Simulation summary

| formula | symmetry | system | theory | result |
|---|---|---|---|---|
| YZn2Ga2 | P4/nmm | - | r2SCAN meta-GGA | electronic density of states near the Fermi level (within about 0.4 eV) 0.236 states/eV per atom |
| MgTaPtAu | P4mm | 3 + 3 superlattice | HSE06 hybrid DFT | electronic density of states near the Fermi level (within about 0.4 eV) 0.359 states/eV per atom |
| LaTaFeSn2 | Cmme | (1,1) superlattice | DFT (PBEsol) | theoretical band gap Eg 0.00 eV |
| InBiSe2 | R-3m | - | HSE06 hybrid DFT | ΔEf -0.39 eV/atom |